Calculated properties

According to optB88-vdW, copper(II) oxide (space group P4_2/mmc) (+4.5% biaxial strain in the (100) plane) has a density of electronic states g(E) within roughly 0.2 eV on either side of the Fermi level of 0.585 states/eV per atom, a Fermi velocity averaged over the Fermi surface of 2.786 10⁵ m/s, an E_strained − E_unstrained of 38.37 meV atom⁻¹ and a mean in-plane stress σ_∥ (positive = tensile) of 11.92 GPa.
At the r2SCAN level, AuCsF6Rb (space group Cm) (+1% biaxial strain in the (010) plane) shows a V/N of 18 Å³/atom.